{"compound": "uncovered TiN(100) vs. amorphous Si3N4 functionalized with NH2 at 4.3/nm² and NH at 4.3/nm²", "system": "initial uptake of (2,4-dimethylpentadienyl)(ethylcyclopentadienyl)ruthenium after the inhibitor butanal (100 Pa; a full layer wherever it stays), precursor pressure of 10 Pa", "method": "transition-state theory on rev-vdW-DF2//r2SCAN+rVV10 (no better than guessing on published processes)", "remark": "this method missed its lab check on sticking probabilities; first steps on ideal surfaces, not a film's selectivity; one patch of a glass that a learned potential made; the limits are for a further step that takes 1 s or no time; the slab has a lower form; this approach missed its lab check on selectivity; uptake on Si3N4 may be too low; uptake on TiN(100) may be too low", "lower bound on log₁₀(r_TiN(100)/r_Si3N4) at 150 °C": -66.5, "upper limit of the base-10 logarithm of the uptake rate on TiN(100) relative to Si3N4 at 150 °C": -59.2}